DFT results

LAK on r2SCAN geometries gives an O atom (bonded to 2 In and 1 Ga; 2.71 Å from the defect) at an O vacancy (charge +2; the missing O was bonded to 2 In and 1 Zn; nearest metals In at 2.2 Å, Ga at 2.4 Å, Zn at 2.7 Å, Ga at 3.0 Å and In at 3.0 Å) in amorphous InGaZnO4 (remark: such values missed their lab check; a learned potential made the glass) a ¹⁷O C_Q of 4.15 MHz.